Computed values

Within r2SCAN, P-4m2 GaAlAs$_2$ doped with 1.4×10²¹ cm⁻³ Mg (12.5% of the Al sites) (periodically doped ordered alloy, neutral impurities, r2SCAN cell parameters from before doping, excluding SOC) (remark: not checked against measurements) is found to have a Fermi level below the valence band edge (undoped host with as many holes in jellium) of 0.285 eV.